Computed values

| Formula | Symmetry | Case | Method | Remark | Result |
|---|---|---|---|---|---|
| Pb2HgS2I2 | No. 12 | - | LDA | - | electron effective mass 0.26 m_0 |
| MgBe3S3Se | No. 25 | keeping the CdBe3S3Se lattice | r²SCAN | - | G_VRH 44.36 GPa; Hill Young's modulus EH 110.7 GPa; isotropic Poisson ratio (VRH) 0.248; polycrystalline longitudinal sound velocity 7.022 km/s; polycrystalline transverse sound velocity 4.067 km/s |
| Ta4Au | No. 87 | - | PBEsol | - | volume per atom 17.5 Å³ per atom |
| AgAuSrO2 | No. 15 | - | WC | doubtful: it includes the strain energy of another functional's geometry | ΔHf -1.14 eV per atom |